First-principles data

Calculations on trigonal ordered K<sub>0.5</sub>Li<sub>0.5</sub>BeP (P-3m1) with mBEEF yield an average volume per atom of 17.0 Å3/atom.
Calculations on Ni5Sn (Cmmm) with GGA-PBEsol yield an average volume per atom of 11.7 Å3/atom.
Calculations on hexagonal Ba<sub>2</sub>CuAu (P6<sub>3</sub>/mmc) (+1.5% uniaxial strain along [1-100]) with DFT-LDA yield an average volume per atom of 34.5 Å3/atom.
With PET-OMAD-S+D3(BJ) (machine-learned potential), we obtain for rhombohedral InGaZnO<sub>4</sub> (indium gallium zinc oxide) (R3m) (+0.5% biaxial strain in the (10-10) plane) an average volume per atom of 11.6 Å3/atom.